DFT results

Formula & Space group & Case & Functional & Remark & Result \\
\hline
CH3CH2I adsorbed on Rh(111) precovered with 9.9 F per nm² & - & 1.01 nm² cell & optB88-vdW//rev-vdW-DF2 & the same calculation in rev-vdW-DF2 missed its lab check on clean surfaces & adsorption energy (negative if bound) -1.73 eV; change in adsorption energy from the clean surface (positive if weaker) -0.41 eV \\
Ge4SeS3 & P-1 & O on S's site, an ordered alloy, on the 2i site with 3 Ge neighbours at a mean 2.43 Å & r²SCAN+rVV10 & - & distance from the O atom to its nearest neighbour, Ge (charge -2) 1.86 Å; displacement of the O atom from the lattice site (charge -2) 0.68 Å \\
unsupported (010) nanosheet comprising 6 cationic layers of orthorhombic Pca21-ZrO2 & - & polar axis c, 2×1 cell, bare, doped with 2 N for O and 1 O vacancy per 54 Å² cell, dopants in the second cation layer & r²SCAN+rVV10 & not checked against measurements; the doped film is only metastable & mean change on doping in the bond vectors of cation layer 1 (counted from the face near the dopants) 0.26 Å; mean change on doping in the bond vectors of cation layer 2 (counted from the face near the dopants) 0.51 Å; mean change on doping in the bond vectors of cation layer 3 (counted from the face near the dopants) 0.40 Å; mean change on doping in the bond vectors of cation layer 4 (counted from the face near the dopants) 0.31 Å; mean change on doping in the bond vectors of cation layer 5 (counted from the face near the dopants) 0.17 Å; mean change on doping in the bond vectors of cation layer 6 (counted from the face near the dopants) 0.05 Å \\
hexagonal La2O3 & #164 & vanadium-for-La substitution, net magnetization 2 μB (q = 0), 3 μB (q = -1) & DD-r²SCAN & such values missed their lab check & vertical photoionization energy (electron release from charge -1) 3.77 eV \\
amorphous In-Zn-O with In:Zn = 1:3 & - & In atom (bonded to 5 O at 2.08 to 2.22 Å), quenched structure 5, no defects & r²SCAN & such values missed their lab check, which had only other elements; a learned potential made the glass & quadrupole coupling C_Q of ¹¹⁵In -154 MHz; field-gradient asymmetry η 0.32 \\
CH2C(O)CCHC* → CHC(O)CCHC* + H* on Ir(100) & - & - & optB88-vdW//rev-vdW-DF2 & the same calculation in rev-vdW-DF2 missed its lab check & activation barrier from the adsorbed reactant 0.39 eV \\
amorphous SiO2 (low density) & - & reaction Si-O + NH3 → Si-NH2 + H-O of one molecule with one Si-O bond, one site chosen for a low-lying TS, d(Si–O) = 1.63 Å, ∠Si–O–Si = 125°, 4 O on the attacked Si, 2 Si on the leaving O & r²SCAN+rVV10 & the glass is a bond-switching model & zero-point correction to the energy of the molecule beside the bond before it reacts (relative to the free gas and the empty glass) 0.15 eV; zero-point correction to the transition-state energy (relative to the free gas and the empty glass) 0.03 eV; zero-point correction to the reaction energy (from the free gas and the empty glass) 0.09 eV \\
the product complex of the gas-phase protolysis Rh(EtCp)(CO)2 + CH3OH → Rh(CH3O)(CO)2 + EtCpH & - & singlet; EtCpH: 1-ethylcyclopentadiene & ωB97X-D3(BJ) & - & Rh-C distance (bond that the reaction breaks) 2.32 Å; Rh-C Mayer bond order (bond that the reaction breaks) 0.71; H-O distance (bond that the reaction breaks) 4.60 Å; H-O Mayer bond order (bond that the reaction breaks) 0.00; Rh-O distance (bond that the reaction forms) 1.96 Å; Rh-O Mayer bond order (bond that the reaction forms) 0.60 \\